DFT results

Sr4Pd4O11 (Pm)
functional: r²SCAN
average QTAIM charge of Sr: 1.62 e
average QTAIM charge of Pd: 1.27 e
average QTAIM charge of O: -1.05 e

SrIrF6 (P-1)
functional: r²SCAN
average QTAIM charge of Sr: 1.78 e
average QTAIM charge of Ir: 2.16 e
average QTAIM charge of F: -0.66 e

K3Sm2ErS6 (C2/m)
functional: r2SCAN+rVV10
average QTAIM charge of K: 0.80 e
average QTAIM charge of Sm: 1.95 e
average QTAIM charge of Er: 1.98 e
average QTAIM charge of S: -1.38 e

Y2Zn5Ga3 (P-4m2)
functional: r²SCAN
average QTAIM charge of Y: 1.66 e
average QTAIM charge of Zn: -0.35 e
average QTAIM charge of Ga: -0.52 e

Rb4AuOBr (I4mm)
functional: r2SCAN+rVV10
average QTAIM charge of Rb: 0.79 e
average QTAIM charge of Au: -0.82 e
average QTAIM charge of O: -1.49 e
average QTAIM charge of Br: -0.85 e

Cs3Tb3PuS8 (R-3m)
functional: r2SCAN+rVV10
average QTAIM charge of Cs: 0.81 e
average QTAIM charge of Tb: 1.96 e
average QTAIM charge of Pu: 1.98 e
average QTAIM charge of S: -1.29 e

Rh4SnAs3 (Pm)
functional: r²SCAN
average QTAIM charge of Rh: -0.23 e
average QTAIM charge of Sn: 0.75 e
average QTAIM charge of As: 0.06 e

SrAu2Zn (R-3m)
functional: r²SCAN
average QTAIM charge of Sr: 1.45 e
average QTAIM charge of Au: -0.92 e
average QTAIM charge of Zn: 0.38 e

Pt13Cu3 (Amm2)
functional: r²SCAN
average QTAIM charge of Pt: -0.11 e
average QTAIM charge of Cu: 0.46 e

TlSnSbBr6 (P42nm)
functional: r2SCAN+rVV10
average QTAIM charge of Tl: 0.70 e
average QTAIM charge of Sn: 1.22 e
average QTAIM charge of Sb: 1.43 e
average QTAIM charge of Br: -0.56 e

NaInPaCl6 (P-31c)
functional: r2SCAN+rVV10
average QTAIM charge of Na: 0.88 e
average QTAIM charge of In: 0.85 e
average QTAIM charge of Pa: 2.49 e
average QTAIM charge of Cl: -0.71 e

VO2(M2) (C2/m)
functional: r2SCAN+U
average QTAIM charge of V: 2.24 e
average QTAIM charge of O: -1.12 e

Li3Sc2HfS6 (C2/m)
functional: r²SCAN
average QTAIM charge of Li: 0.91 e
average QTAIM charge of Sc: 1.80 e
average QTAIM charge of Hf: 2.17 e
average QTAIM charge of S: -1.42 e

Rh2CrGa (P4/mmm)
functional: r²SCAN
average QTAIM charge of Rh: -0.75 e
average QTAIM charge of Cr: 0.95 e
average QTAIM charge of Ga: 0.55 e

ErFe2Si2 (I4/mmm)
functional: r²SCAN
average QTAIM charge of Er: 1.60 e
average QTAIM charge of Fe: 0.04 e
average QTAIM charge of Si: -0.84 e

Li2SrGeSe4 (I-42m)
functional: r²SCAN
average QTAIM charge of Li: 0.89 e
average QTAIM charge of Sr: 1.56 e
average QTAIM charge of Ge: 1.07 e
average QTAIM charge of Se: -1.10 e

HfNi4Zn8 (I4/mmm)
functional: r²SCAN
average QTAIM charge of Hf: 1.63 e
average QTAIM charge of Ni: -0.43 e
average QTAIM charge of Zn: 0.01 e

BaYCuTe3 (Cmcm)
functional: r2SCAN+rVV10
average QTAIM charge of Ba: 1.41 e
average QTAIM charge of Y: 1.85 e
average QTAIM charge of Cu: 0.16 e
average QTAIM charge of Te: -1.14 e

SrAg2AlSe4 (I222)
functional: r2SCAN+rVV10
average QTAIM charge of Ag: 0.34 e
average QTAIM charge of Sr: 1.55 e
average QTAIM charge of Al: 2.23 e
average QTAIM charge of Se: -1.11 e

Hf2ZrNiPd3As4 (Pm)
functional: r²SCAN
average QTAIM charge of Hf: 1.69 e
average QTAIM charge of Zr: 1.72 e
average QTAIM charge of Ni: -0.17 e
average QTAIM charge of Pd: -0.45 e
average QTAIM charge of As: -0.89 e

Y5SiBi4 (I4/m)
functional: r2SCAN+rVV10
average QTAIM charge of Y: 1.69 e
average QTAIM charge of Si: -2.01 e
average QTAIM charge of Bi: -1.61 e

La3Pd4Si2 (C2/m)
functional: r²SCAN
average QTAIM charge of La: 1.51 e
average QTAIM charge of Pd: -1.06 e
average QTAIM charge of Si: -0.15 e

ScIr6Si4 (P-6m2)
functional: r²SCAN
average QTAIM charge of Sc: 1.74 e
average QTAIM charge of Ir: -1.17 e
average QTAIM charge of Si: 1.32 e

Rh9Ir2Pt (P4/mmm)
functional: r²SCAN
average QTAIM charge of Rh: 0.07 e
average QTAIM charge of Ir: -0.16 e
average QTAIM charge of Pt: -0.34 e

TaAgAu (P4/nmm)
functional: r²SCAN
average QTAIM charge of Ta: 0.56 e
average QTAIM charge of Ag: 0.06 e
average QTAIM charge of Au: -0.62 e

C3H7ClFN (P21/c)
functional: r2SCAN+rVV10
average QTAIM charge of C: 0.34 e
average QTAIM charge of H: 0.22 e
average QTAIM charge of N: -1.10 e
average QTAIM charge of Cl: -0.76 e
average QTAIM charge of F: -0.68 e

NdZn2 (Imma)
functional: r²SCAN
average QTAIM charge of Nd: 1.35 e
average QTAIM charge of Zn: -0.68 e

Sr2GaBiP (P21/m)
functional: r2SCAN+rVV10
average QTAIM charge of Sr: 1.41 e
average QTAIM charge of Ga: -0.14 e
average QTAIM charge of Bi: -1.05 e
average QTAIM charge of P: -1.63 e

K2UTiSe4 (P2/m)
functional: r2SCAN+rVV10
average QTAIM charge of K: 0.79 e
average QTAIM charge of U: 1.90 e
average QTAIM charge of Ti: 1.51 e
average QTAIM charge of Se: -1.25 e

ScPtGa5 (P4/mmm)
functional: r²SCAN
average QTAIM charge of Sc: 1.44 e
average QTAIM charge of Pt: -1.42 e
average QTAIM charge of Ga: 0.00 e

C2N3S3 (P21/c)
functional: r2SCAN+rVV10
average QTAIM charge of C: 0.45 e
average QTAIM charge of N: -1.30 e
average QTAIM charge of S: 1.00 e

C12H12Br2CuN2O3 (P-1)
functional: r2SCAN+rVV10
average QTAIM charge of N: -1.33 e
average QTAIM charge of H: 0.17 e
average QTAIM charge of Cu: 1.12 e
average QTAIM charge of C: 0.26 e
average QTAIM charge of O: -1.20 e
average QTAIM charge of Br: -0.02 e